DFT results

1. Sr2HgO3 (space group I4/mmm): DFT (PBEsol) formation energy -2.01 eV per atom